optB88-vdW//r²SCAN+rVV10 predicts that the reaction Ru(tmm)(CO)3 → Ru(tmm)(CO)3* (between the inhibitors; Ru(tmm)(CO)3 = tricarbonyl(trimethylenemethane)ruthenium) at a full inhibitor layer of trimethylamine (bound by NMe3 → C3H8N* + ½ H2; 3.2 per nm²), less one molecule per cell, on Ru(0001) (clean surface) (1.57 nm² cell) (remark: not checked against measurements; other bonds change too) has a reaction energy (from the separated reactants to the adsorbed products) of -2.68 eV.
optB88-vdW//r²SCAN+rVV10 predicts that the reaction Ru(chd)(CO)3 → Ru(CO)3* + chd* (Ru(chd)(CO)3 = tricarbonyl(1,3-cyclohexadiene)ruthenium) on Mo(110) (clean surface) (1.12 nm² cell) (remark: not checked against measurements) has a reaction energy (from the separated reactants to the adsorbed products, with the surface annealed) of -5.22 eV.
r²SCAN+rVV10 predicts that the reaction Si-O + H2 → Si-H + H-O of one molecule with one Si-O bond in amorphous-phase SiO$_{2}$ (at one 1.65 Å bond picked for a low transition state, with the attacked Si bonded to 4 O, and the leaving O to 2 Si at an angle of 157° to the bond) (remark: this method missed its lab check on reaction energies; a learned potential made the glass) has a reaction energy (from the free gas and the empty glass, negative if favourable) of 0.27 eV.
rev-vdW-DF2 gives cyclo[CCH(O)CH$_{2}$CH$_{2}$CCHCHCH]_ad + O_ad → cyclo[C(O)CCHCHCHCCH$_{2}$CH$_{2}$]_ad + OH_ad on the (211) surface of Rh (remark: not checked against measurements) a reaction energy (each species adsorbed separately) of -0.35 eV.